First-principles data

At the PBEsol+DMFT level, tetragonal NiCo$_{2}$Fe$_{5}$ (space group No. 123) shows a largest lasting moment of a d shell in the paramagnet of 2.194 μB and a largest instantaneous moment of a d shell of 2.550 μB.
At the PBEsol+DMFT level, rhombohedral Nb$_{5}$C$_{4}$N (space group No. 166) shows a largest lasting moment of a d shell in the paramagnet of 0.091 μB, a largest instantaneous moment of a d shell of 1.657 μB and a mass enhancement of the quasiparticles of 1.069.
At the PBEsol+DMFT level, tetragonal RuMnSe$_{2}$ (space group No. 115) shows a largest lasting moment of a d shell in the paramagnet of 2.630 μB and a largest instantaneous moment of a d shell of 3.098 μB.
At the PBEsol+DMFT level, cubic AlNiTcTi (space group No. 216) shows a largest lasting moment of a d shell in the paramagnet of 0.058 μB and a largest instantaneous moment of a d shell of 1.582 μB.